compound, symmetry, case, method, remark, result
MgSnP, "R3̄m, rhombohedral", -, PET-MAD-S 1.6 (machine-learned potential), -, heat of formation -0.40 eV atom⁻¹
CaPtSn, "P31m, trigonal", "neutral Pt vacancy (V_Pt) (next to 6 Ca and 3 Sn), 27 atoms per supercell, pure elements as reference", GAM, doubtful: it includes the strain energy of another functional's geometry, formation energy E_f 1.54 eV